Calculated properties

Ge-doped o-ZrO2 (Pca2₁) at 6.25% of the cation sites, with the dopants layered in successive adjacent cation planes perpendicular to b, stress-free, Zr30Ge2O64 cell, uniform polarization reversal with oxygen crossing the cation planes, through Pbcm; r2SCAN+rVV10; mean travel of the anions relative to the cations 0.788 Å; effective charge of an anion over its travel -2.04 e
Al-doped polar orthorhombic (Pca2_1) ZrO2 with Al on 6.25% of cation sites, compensating vacancies on 1.56% and uncompensated vacancies on 3.12% of the O sites, stress-free, one quasi-random Zr30Al2O61 cell, uniform polarization reversal with oxygen crossing the cation planes, through Pbcm; r2SCAN+rVV10; mean travel of the anions relative to the cations 0.764 Å; effective charge of an anion over its travel -2.03 e
polar orthorhombic (Pca21) HfO2 with Ca on 6.25% of the cation sites and compensating vacancies on 3.12% of the O sites, stress-free, one quasi-random Hf30Ca2O62 cell, uniform polarization reversal with oxygen crossing the cation planes, through Pbcm; r2SCAN+rVV10; mean travel of the anions relative to the cations 0.697 Å; effective charge of an anion over its travel -2.00 e
Lu,Nb-codoped polar orthorhombic ZrO2 (Pca2₁) with 12.5% Lu and 12.5% Nb on the cation sites, stress-free, one quasi-random Zr24Lu4Nb4O64 cell, uniform polarization reversal through the tetragonal structure; r2SCAN+rVV10; mean travel of the anions relative to the cations 0.571 Å; effective charge of an anion over its travel -1.98 e
Hf0.5Zr0.5O2, polar orthorhombic phase (Pca21), stress-free, one quasi-random Hf16Zr16O64 cell, uniform polarization reversal with oxygen crossing the cation planes, through Pbcm; r2SCAN+rVV10; mean travel of the anions relative to the cations 0.692 Å; effective charge of an anion over its travel -2.03 e
ferroelectric Pca21-phase HfO2 with uncompensated V_O (1.56% of O sites), (001) film at -2% biaxial strain, Hf32O63 cell, uniform polarization reversal with the polar and spacer layers swapping roles; r2SCAN+rVV10; mean travel of the anions relative to the cations 0.601 Å; effective charge of an anion over its travel -2.05 e
polar o-phase of ZrO2 (Pca2_1) with Si substituting 3.12% of the cations and 3.12% of the O sites left vacant without charge compensation, stress-free, one quasi-random Zr31SiO62 cell, uniform polarization reversal with oxygen crossing the cation planes, through Pbcm; r2SCAN+rVV10; mean travel of the anions relative to the cations 0.737 Å; effective charge of an anion over its travel -2.07 e
polar orthorhombic (Pca21) HfO2 with Nd on 6.25% of the cation sites and compensating vacancies on 1.56% of the O sites, stress-free, one quasi-random Hf30Nd2O63 cell, uniform polarization reversal with oxygen crossing the cation planes, through Pbcm; r2SCAN+rVV10; mean travel of the anions relative to the cations 0.696 Å; effective charge of an anion over its travel -2.04 e